Q: What does Boltzmann equation in the hybrid HSE06 give for ZnAlRhO4 (space group Imma) (temperature: 300)?
A: The HSE06-BTE ⟨κl⟩ at 300 K is 44.04 W m⁻¹ K⁻¹, the smallest principal value of the lattice thermal conductivity tensor at 300 K (HSE06) is 39.5 W m⁻¹ K⁻¹, the max/min LTC anisotropy at 300 K (DFT-HSE06 + BTE) is 1.25, the mode-averaged relative phonon linewidth ⟨Γ/ω⟩ (HSE06 + BTE, 300 K) is 0.71 % and the off-diagonal share of the lattice thermal conductivity at 300 K in an HSE06 BTE calculation is 0.77 %.

Q: What does Boltzmann equation in the hybrid HSE06 give for HfAl4C4 (space group R-3m) (temperature: 300)?
A: The HSE06-BTE ⟨κl⟩ at 300 K is 21.04 W m⁻¹ K⁻¹, the smallest principal value of the HSE06 BTE lattice thermal conductivity tensor at 300 K is 9.74 W m⁻¹ K⁻¹, the max/min LTC anisotropy at 300 K (DFT-HSE06 + BTE) is 2.74, the mode-averaged relative phonon linewidth ⟨Γ/ω⟩ (HSE06 + BTE, 300 K) is 1.01 % and the off-diagonal share of the lattice thermal conductivity at 300 K in an HSE06 BTE calculation is 1.42 %.

Task: estimate the Boltzmann equation in the hybrid HSE06 result for monoclinic ScWO4 (space group C2/m) (temperature: 300).
Answer: HSE06-BTE ⟨κl⟩ at 300 K 14.50 W m⁻¹ K⁻¹, smallest principal value of the HSE06 BTE lattice thermal conductivity tensor at 300 K 7.12 W m⁻¹ K⁻¹, max/min LTC anisotropy at 300 K (DFT-HSE06 + BTE) 3.20, mode-averaged relative phonon linewidth ⟨Γ/ω⟩ (HSE06 + BTE, 300 K) 1.54 % and off-diagonal share of the lattice thermal conductivity at 300 K in an HSE06 BTE calculation 3.70 %

Task: estimate the Boltzmann equation in the hybrid HSE06 result for rhombohedral MgNi3O7 (space group R-3) (temperature: 300).
Answer: HSE06-BTE ⟨κl⟩ at 300 K 45.39 W m⁻¹ K⁻¹, smallest principal value of the HSE06 BTE lattice thermal conductivity tensor at 300 K 10.39 W m⁻¹ K⁻¹, max/min LTC anisotropy at 300 K (DFT-HSE06 + BTE) 6.05 and mode-averaged relative phonon linewidth ⟨Γ/ω⟩ (HSE06 + BTE, 300 K) 0.51 %

Task: estimate the Boltzmann equation in the hybrid HSE06 result for CoIrSb6 (space group C2/m) (temperature: 300, grain: 50) (remark: k-mesh untested).
Answer: HSE06-BTE ⟨κl⟩ at 300 K 16.46 W m⁻¹ K⁻¹, smallest principal value of the HSE06 BTE lattice thermal conductivity tensor at 300 K 15.50 W m⁻¹ K⁻¹, max/min LTC anisotropy at 300 K (DFT-HSE06 + BTE) 1.13 and orientation-averaged phonon thermal conductivity at 300 K for a crystallite size of 50 nm, calculated with the HSE06 hybrid functional 4.1 W m⁻¹ K⁻¹

Q: What does Boltzmann equation in the hybrid HSE06 give for NbV3O4(PO4)4 (space group I4) (temperature: 300) (remark: relaxed again to a c axis 10% longer than its try's)?
A: The HSE06-BTE ⟨κl⟩ at 300 K is 3.00 W m⁻¹ K⁻¹, the mode-averaged relative phonon linewidth ⟨Γ/ω⟩ (HSE06 + BTE, 300 K) is 3.25 % and the off-diagonal share of the lattice thermal conductivity at 300 K in an HSE06 BTE calculation is 19.30 %.

Q: What does Boltzmann equation in the hybrid HSE06 give for CuBe4CoO6 (space group P-3m1) (temperature: 300)?
A: The HSE06-BTE ⟨κl⟩ at 300 K is 128.18 W m⁻¹ K⁻¹, the smallest principal value of the HSE06 BTE lattice thermal conductivity tensor at 300 K is 45.20 W m⁻¹ K⁻¹, the max/min LTC anisotropy at 300 K (DFT-HSE06 + BTE) is 3.75, the mode-averaged relative phonon linewidth ⟨Γ/ω⟩ (HSE06 + BTE, 300 K) is 0.29 % and the off-diagonal share of the lattice thermal conductivity at 300 K in an HSE06 BTE calculation is 0.38 %.

Q: What does Boltzmann equation in the hybrid HSE06 give for orthorhombic BaLaGaO4 (space group P212121) (temperature: 300)?
A: The HSE06-BTE ⟨κl⟩ at 300 K is 1.75 W m⁻¹ K⁻¹, the smallest principal value of the HSE06 BTE lattice thermal conductivity tensor at 300 K is 1.68 W m⁻¹ K⁻¹, the max/min LTC anisotropy at 300 K (DFT-HSE06 + BTE) is 1.07, the HSE06 average phonon linewidth-to-frequency ratio at 300 K is 3.7 % and the off-diagonal share of the lattice thermal conductivity at 300 K in an HSE06 BTE calculation is 26.75 %.

Q: What does Boltzmann equation in the hybrid HSE06 give for tetragonal ThZnSbN (space group P4/nmm) (temperature: 300) (remark: k-mesh untested)?
A: The HSE06-BTE ⟨κl⟩ at 300 K is 4.61 W m⁻¹ K⁻¹, the smallest principal value of the HSE06 BTE lattice thermal conductivity tensor at 300 K is 1.56 W m⁻¹ K⁻¹ and the max/min LTC anisotropy at 300 K (DFT-HSE06 + BTE) is 3.94.

Q: What does Boltzmann equation in the hybrid HSE06 give for tetragonal LiLaPt2O4 (space group P42/mmc) (temperature: 300)?
A: The HSE06-BTE ⟨κl⟩ at 300 K is 8.43 W m⁻¹ K⁻¹, the smallest principal value of the HSE06 BTE lattice thermal conductivity tensor at 300 K is 5.83 W m⁻¹ K⁻¹, the max/min LTC anisotropy at 300 K (DFT-HSE06 + BTE) is 2.34, the mode-averaged relative phonon linewidth ⟨Γ/ω⟩ (HSE06 + BTE, 300 K) is 2.63 % and the off-diagonal share of the lattice thermal conductivity at 300 K in an HSE06 BTE calculation is 3.92 %.

Q: What does Boltzmann equation in the hybrid HSE06 give for monoclinic Sn2As5 (space group C2/m) (temperature: 300)?
A: The HSE06-BTE ⟨κl⟩ at 300 K is 6.98 W m⁻¹ K⁻¹, the smallest principal value of the HSE06 BTE lattice thermal conductivity tensor at 300 K is 1.65 W m⁻¹ K⁻¹, the max/min LTC anisotropy at 300 K (DFT-HSE06 + BTE) is 10.02, the mode-averaged relative phonon linewidth ⟨Γ/ω⟩ (HSE06 + BTE, 300 K) is 0.56 % and the off-diagonal share of the lattice thermal conductivity at 300 K in an HSE06 BTE calculation is 1.13 %.

Q: What does Boltzmann equation in the hybrid HSE06 give for monoclinic InVO4 (space group P21/m) (temperature: 300)?
A: The HSE06-BTE ⟨κl⟩ at 300 K is 6.09 W m⁻¹ K⁻¹, the smallest principal value of the lattice thermal conductivity tensor at 300 K (HSE06) is 3.94 W m⁻¹ K⁻¹, the maximum-to-minimum directional phonon thermal conductivity ratio at 300 K from HSE06 is 2.3, the HSE06 average phonon linewidth-to-frequency ratio at 300 K is 2.4 % and the off-diagonal share of the lattice thermal conductivity at 300 K in an HSE06 BTE calculation is 6.24 %.

Q: What does Boltzmann equation in the hybrid HSE06 give for AlHSe (space group P42/mmc) (temperature: 300, grain: 20)?
A: The HSE06-BTE ⟨κl⟩ at 300 K is 20.90 W m⁻¹ K⁻¹, the smallest principal value of the HSE06 BTE lattice thermal conductivity tensor at 300 K is 12.90 W m⁻¹ K⁻¹, the max/min LTC anisotropy at 300 K (DFT-HSE06 + BTE) is 1.93, the mode-averaged relative phonon linewidth ⟨Γ/ω⟩ (HSE06 + BTE, 300 K) is 0.77 %, the off-diagonal share of the lattice thermal conductivity at 300 K in an HSE06 BTE calculation is 0.88 % and the orientation-averaged phonon thermal conductivity at 300 K for a crystallite size of 20 nm, calculated with the HSE06 hybrid functional is 6.9 W m⁻¹ K⁻¹.

Task: estimate the Boltzmann equation in the hybrid HSE06 result for monoclinic ordered K0.5Na0.5AuO2 (space group C2/m) (temperature: 300).
Answer: HSE06-BTE ⟨κl⟩ at 300 K 9.17 W m⁻¹ K⁻¹, smallest principal value of the lattice thermal conductivity tensor at 300 K (HSE06) 1.22 W m⁻¹ K⁻¹, maximum-to-minimum directional phonon thermal conductivity ratio at 300 K from HSE06 19.4, HSE06 average phonon linewidth-to-frequency ratio at 300 K 3.9 % and off-diagonal share of the lattice thermal conductivity at 300 K in an HSE06 BTE calculation 2.75 %

Q: What does Boltzmann equation in the hybrid HSE06+D3 give for SnGeO3 (space group R-3) (temperature: 300)?
A: The HSE06-BTE ⟨κl⟩ at 300 K is 19.59 W m⁻¹ K⁻¹, the mode-averaged relative phonon linewidth ⟨Γ/ω⟩ (HSE06 + BTE, 300 K) is 1.10 % and the off-diagonal share of the lattice thermal conductivity at 300 K in an HSE06 BTE calculation is 1.00 %.

Task: estimate the Boltzmann equation in the hybrid HSE06 result for α-LaB3O6 (temperature: 300).
Answer: HSE06-BTE ⟨κl⟩ at 300 K 4.87 W m⁻¹ K⁻¹, smallest principal value of the HSE06 BTE lattice thermal conductivity tensor at 300 K 2.71 W m⁻¹ K⁻¹, max/min LTC anisotropy at 300 K (DFT-HSE06 + BTE) 3.37, mode-averaged relative phonon linewidth ⟨Γ/ω⟩ (HSE06 + BTE, 300 K) 1.84 % and off-diagonal share of the lattice thermal conductivity at 300 K in an HSE06 BTE calculation 9.03 %

Q: What does Boltzmann equation in the hybrid HSE06 give for rhombohedral Al3VO7 (space group R3m) (temperature: 300)?
A: The HSE06-BTE ⟨κl⟩ at 300 K is 9.55 W m⁻¹ K⁻¹, the smallest principal value of the HSE06 BTE lattice thermal conductivity tensor at 300 K is 9.51 W m⁻¹ K⁻¹, the max/min LTC anisotropy at 300 K (DFT-HSE06 + BTE) is 1.01, the mode-averaged relative phonon linewidth ⟨Γ/ω⟩ (HSE06 + BTE, 300 K) is 2.02 % and the off-diagonal share of the lattice thermal conductivity at 300 K in an HSE06 BTE calculation is 5.74 %.

Task: estimate the Boltzmann equation in the hybrid HSE06 result for monoclinic LaCu2O4 (space group C2/m) (temperature: 300) (remark: without scattering by spins, k-mesh untested).
Answer: HSE06-BTE ⟨κl⟩ at 300 K 8.44 W m⁻¹ K⁻¹, smallest principal value of the HSE06 BTE lattice thermal conductivity tensor at 300 K 5.04 W m⁻¹ K⁻¹ and max/min LTC anisotropy at 300 K (DFT-HSE06 + BTE) 3.02

Q: What does Boltzmann equation in the hybrid HSE06 give for rhombohedral B6O (space group R-3m) (temperature: 300, grain: 20)?
A: The HSE06-BTE ⟨κl⟩ at 300 K is 264.65 W m⁻¹ K⁻¹, the smallest principal value of the HSE06 BTE lattice thermal conductivity tensor at 300 K is 213.03 W m⁻¹ K⁻¹, the max/min LTC anisotropy at 300 K (DFT-HSE06 + BTE) is 1.36, the mode-averaged relative phonon linewidth ⟨Γ/ω⟩ (HSE06 + BTE, 300 K) is 0.11 %, the off-diagonal share of the lattice thermal conductivity at 300 K in an HSE06 BTE calculation is 0.20 % and the orientation-averaged phonon thermal conductivity at 300 K for a crystallite size of 20 nm, calculated with the HSE06 hybrid functional is 19.4 W m⁻¹ K⁻¹.

Task: estimate the Boltzmann equation in the hybrid HSE06 result for orthorhombic NiPtS2 (space group Pmna) (temperature: 300).
Answer: HSE06-BTE ⟨κl⟩ at 300 K 51.20 W m⁻¹ K⁻¹, smallest principal value of the HSE06 BTE lattice thermal conductivity tensor at 300 K 44.99 W m⁻¹ K⁻¹, max/min LTC anisotropy at 300 K (DFT-HSE06 + BTE) 1.30, mode-averaged relative phonon linewidth ⟨Γ/ω⟩ (HSE06 + BTE, 300 K) 0.29 % and off-diagonal share of the lattice thermal conductivity at 300 K in an HSE06 BTE calculation 0.19 %

Q: What does Boltzmann equation in the hybrid HSE06 give for orthorhombic Ca3N2 (space group Pbca) (temperature: 300)?
A: The HSE06-BTE ⟨κl⟩ at 300 K is 4.51 W m⁻¹ K⁻¹, the smallest principal value of the HSE06 BTE lattice thermal conductivity tensor at 300 K is 4.20 W m⁻¹ K⁻¹, the max/min LTC anisotropy at 300 K (DFT-HSE06 + BTE) is 1.18, the mode-averaged relative phonon linewidth ⟨Γ/ω⟩ (HSE06 + BTE, 300 K) is 2.25 % and the off-diagonal share of the lattice thermal conductivity at 300 K in an HSE06 BTE calculation is 15.29 %.

Task: estimate the Boltzmann equation in the hybrid HSE06 result for rhombohedral MnCN2 (space group R-3m) (temperature: 300) (remark: without scattering by spins).
Answer: HSE06-BTE ⟨κl⟩ at 300 K 7.92 W m⁻¹ K⁻¹, smallest principal value of the HSE06 BTE lattice thermal conductivity tensor at 300 K 6.96 W m⁻¹ K⁻¹ and max/min LTC anisotropy at 300 K (DFT-HSE06 + BTE) 1.42

Task: estimate the Boltzmann equation in the hybrid HSE06 result for ZnPd3O7 (space group R-3) (temperature: 300).
Answer: HSE06-BTE ⟨κl⟩ at 300 K 42.17 W m⁻¹ K⁻¹, smallest principal value of the HSE06 BTE lattice thermal conductivity tensor at 300 K 8.92 W m⁻¹ K⁻¹, max/min LTC anisotropy at 300 K (DFT-HSE06 + BTE) 6.59, mode-averaged relative phonon linewidth ⟨Γ/ω⟩ (HSE06 + BTE, 300 K) 0.60 % and off-diagonal share of the lattice thermal conductivity at 300 K in an HSE06 BTE calculation 1.00 %

Q: What does Boltzmann equation in the hybrid HSE06 give for trigonal KYMg4Se4S2 (space group P-3m1) (temperature: 300)?
A: The HSE06-BTE ⟨κl⟩ at 300 K is 6.90 W m⁻¹ K⁻¹, the smallest principal value of the HSE06 BTE lattice thermal conductivity tensor at 300 K is 2.14 W m⁻¹ K⁻¹, the max/min LTC anisotropy at 300 K (DFT-HSE06 + BTE) is 4.34, the mode-averaged relative phonon linewidth ⟨Γ/ω⟩ (HSE06 + BTE, 300 K) is 1.00 % and the off-diagonal share of the lattice thermal conductivity at 300 K in an HSE06 BTE calculation is 2.00 %.